Computed values

| compound | symmetry | case | functional | result | experimental value |
|---|---|---|---|---|---|
| Ba2NiSi | Pbcm | - | r²SCAN | theoretical density 5.36 g/cm³; cohesive energy per atom 3.61 eV per atom; electronic density of states at the Fermi level N(EF) 0.422 per eV per atom | - |
| MgPdSn | F-43m | - | r²SCAN | theoretical density 6.63 g/cm³; ΔE vs. competing phases -6 meV per atom; cohesive energy per atom 3.57 eV per atom; electronic density of states at the Fermi level N(EF) 0.42 per eV per atom | - |
| sodium lanthanum sulfide | R-3m | - | r²SCAN | theoretical density 3.67 g/cm³; ΔE vs. competing phases -59 meV per atom; cohesive energy per atom 4.86 eV per atom | - |
| RbReO2Cl4 | C2 | NM calculation | r2SCAN+rVV10 | theoretical density 3.92 g/cm³; cohesive energy per atom 3.93 eV per atom | - |
| Pd2AgH2 | I4/mmm | - | GGA-PBEsol | theoretical density 10.62 g/cm³; electronic density of states at the Fermi level N(EF) 0.18 per eV per atom | - |
| Ca4Bi3Sb | Pm-3m | - | r²SCAN | theoretical density 5.55 g/cm³; ΔE vs. competing phases 282 meV per atom; cohesive energy per atom 2.91 eV per atom; electronic density of states at the Fermi level N(EF) 1.45 per eV per atom | - |
| MgIrAl2 | P4_2/mnm | - | r²SCAN | theoretical density 6.27 g/cm³; ΔE vs. competing phases 47 meV per atom; cohesive energy per atom 4.64 eV per atom; electronic density of states at the Fermi level N(EF) 0.23 per eV per atom | - |
| SrAg2Bi2 | P4/nmm | - | GGA-PBE | theoretical density 8.23 g/cm³; ΔE vs. competing phases 26 meV per atom; cohesive energy per atom 2.69 eV per atom; electronic density of states at the Fermi level N(EF) 0.29 per eV per atom | - |
| potassium monoxide | Pnma | - | r2SCAN+rVV10 | theoretical density 2.71 g/cm³; ΔE vs. competing phases 18 meV per atom; cohesive energy per atom 2.76 eV per atom | K2O (CaF2 type, Fm-3m): density = 2.32 g/cm³; K2O (Fm-3m): cohesive energy = 2.735 eV per atom (atomization energy per formula unit) |
| CsSbO2 | C2/c | - | r²SCAN | theoretical density 4.94 g/cm³; ΔE vs. competing phases -59 meV per atom; cohesive energy per atom 3.84 eV per atom | - |
| Ca2Tl5N | P-3m1 | - | r2SCAN+rVV10 | theoretical density 9.12 g/cm³; ΔE vs. competing phases 9 meV per atom; cohesive energy per atom 3.05 eV per atom; electronic density of states at the Fermi level N(EF) 0.31 per eV per atom | - |
| rubidium indium molybdate | R-3 | - | r²SCAN | theoretical density 4.30 g/cm³; cohesive energy per atom 5.22 eV per atom | - |
| K2MgTe2 | Ibam | - | r2SCAN+rVV10 | theoretical density 3.22 g/cm³; ΔE vs. competing phases -24 meV per atom; cohesive energy per atom 2.97 eV per atom | - |
| NaBaTeCl | P4/nmm | - | vdW-DF-cx | theoretical density 4.23 g/cm³; ΔE vs. competing phases 86 meV per atom | - |
| NiBi2 | Fm-3m | - | r2SCAN+rVV10 | theoretical density 11.10 g/cm³; ΔE vs. competing phases 89 meV per atom; cohesive energy per atom 3.25 eV per atom; electronic density of states at the Fermi level N(EF) 0.38 per eV per atom | - |
| BaPd2H4 | I4/mmm | - | GGA-PBEsol | theoretical density 7.41 g/cm³; electronic density of states at the Fermi level N(EF) 0.19 per eV per atom | - |
| K2CaH2F2 | I4/mmm | - | r2SCAN+rVV10 | theoretical density 1.98 g/cm³; ΔE vs. competing phases 27 meV per atom; cohesive energy per atom 3.49 eV per atom | - |
| Rb2HfSe3 | Cmcm | - | r2SCAN+rVV10 | theoretical density 4.84 g/cm³; ΔE vs. competing phases -55 meV per atom; cohesive energy per atom 4.31 eV per atom | - |
| jacutingaite-type HgPd2Se3 | - | - | r²SCAN | theoretical density 8.50 g/cm³; ΔE vs. competing phases -23 meV per atom; cohesive energy per atom 3.08 eV per atom; electronic density of states at the Fermi level N(EF) 0.14 per eV per atom | - |
| LuIr2B2 | I4/mmm | - | r²SCAN | theoretical density 14.77 g/cm³; cohesive energy per atom 6.95 eV per atom; electronic density of states at the Fermi level N(EF) 0.254 per eV per atom | - |
| KCoClF3 | P4bm | - | r2SCAN+rVV10 | theoretical density 3.56 g/cm³; ΔE vs. competing phases 85 meV per atom; cohesive energy per atom 3.86 eV per atom | - |
| sulvanite-type copper niobium sulfide | - | - | r2SCAN+rVV10 | theoretical density 4.25 g/cm³; ΔE vs. competing phases -28 meV per atom; cohesive energy per atom 4.62 eV per atom | - |
| KInS2 | R-3m | - | r²SCAN | theoretical density 3.77 g/cm³ | - |
| 1T-HfS2 | P-3m1 | - | r2SCAN+rVV10 | theoretical density 6.00 g/cm³; ΔE vs. competing phases -87 meV per atom; cohesive energy per atom 6.09 eV per atom | density = 6.03 g/cm³ |
| europium ditelluride | I4/mcm | - | r2SCAN+rVV10 | theoretical density 6.99 g/cm³; ΔE vs. competing phases -22 meV per atom; cohesive energy per atom 3.81 eV per atom; electronic density of states at the Fermi level N(EF) 0.08 per eV per atom | - |
| RaTaN2 | P4/nmm | - | r2SCAN+rVV10 | theoretical density 10.20 g/cm³; cohesive energy per atom 6.03 eV per atom; electronic density of states at the Fermi level N(EF) 0.394 per eV per atom | - |
| NaSnP | P63mc | - | r²SCAN | theoretical density 3.64 g/cm³; ΔE vs. competing phases 33 meV per atom; cohesive energy per atom 2.94 eV per atom | - |
| Ba2GaSn | Amm2 | - | r²SCAN | theoretical density 5.06 g/cm³; ΔE vs. competing phases 51 meV per atom; cohesive energy per atom 3.21 eV per atom; electronic density of states at the Fermi level N(EF) 0.39 per eV per atom | - |
| ThSe | Fm-3m | - | r²SCAN | theoretical density 9.84 g/cm³; cohesive energy per atom 5.95 eV per atom; electronic density of states at the Fermi level N(EF) 0.72 per eV per atom | density = 10.2 g/cm³ (NaCl type, X-ray density, X-ray diffraction) |
| skutterudite-type NiSb3 | - | - | r²SCAN | theoretical density 7.27 g/cm³; ΔE vs. competing phases 15 meV per atom; cohesive energy per atom 3.20 eV per atom; electronic density of states at the Fermi level N(EF) 0.63 per eV per atom | - |
| BeB2Se4 | Pc | - | r²SCAN | theoretical density 4.78 g/cm³; ΔE vs. competing phases 61 meV per atom; cohesive energy per atom 4.11 eV per atom | - |
| Tl2MnReCl6 | I4/m | - | r2SCAN+rVV10 | theoretical density 6.16 g/cm³; cohesive energy per atom 3.36 eV per atom; electronic density of states at the Fermi level N(EF) 0.341 per eV per atom | - |